First-principles data

transition state of the gas-phase reaction Ru(tmm)(CO)2 + Si(OH)3(Si(OH)3) → Ru(Si(OH)3)2(tmm)(CO)2, singlet path; second reactant: a molecular model of an oxygen vacancy, which is an Si-Si bond; surface modeled: silica; tmm: trimethylenemethane; ωB97X-D3(BJ); imaginary frequency magnitude 55 cm⁻¹; net Hirshfeld charge on the first reactant moiety 0.07 e
gas-phase EI fragmentation pathway CoCl2(OH) + e⁻ → [CoCl2]⁺ + OH + 2e⁻; B2GP-PLYP-D3(BJ)//ωB97X-D3(BJ) (remark: not checked against measurements); thermodynamic threshold (T = 0 K) 12.37 eV
orthorhombic-phase (100) HfO2 on top of a-Al2O3, O atom (bonded to 3 Hf at 2.04 to 2.15 Å; 5.8 Å into the orthorhombic HfO2 from the interface) in a stack; HSE06 ΔSCF (remark: atoms' shifts narrowly missed their lab check; one small model of the interface); O 1s XPS chemical shift referenced to the mean line in the interior of the orthorhombic HfO2 -0.15 eV
OH-terminated amorphous InGaZnO4 (6.9 OH nm⁻²), surface O atom (bonded to Ga, and to Zr of the adsorbate; 0.5 Å below the adsorbate-free surface's top heavy atom) beside the adsorbed product of the step O-Zr(NEtMe)3* + H2O → O-Zr(NEtMe)2(OH)* + HNEtMe (earlier: Zr(NEtMe)4 binds at O-H and loses NEtMe as HNEtMe), θ = 0.86 nm⁻²; r2SCAN on r2SCAN+rVV10 geometries (remark: one small patch, and a learned potential made the glass; the surface is metastable, as it has a lower form; the product may have lower forms); ground-state q_Bader(O) -1.25 e; final-state Bader charge of O, including the core-hole charge -0.75 e